Computed values

KBiO3 in R-3c, #167 by the study of doping limits (r2SCAN, against HSE06's band edges) => lowest Fermi level attainable by p-type doping, referenced to the VBM 1.93 eV, n-type dopability limit below the conduction-band minimum (CBM) -1.49 eV